We ran HSE06-D3(BJ)//r2SCAN+rVV10 on the etch reaction SnF4(s) + NH3(g) → SnF3(NH2)(g) + HF(g) of SnF4 bulk phase in I4/mmm (remark: only r2SCAN+rVV10 has a lab check's verdict) and found that its energy change of the overall reaction per etched atom is 1.97 eV.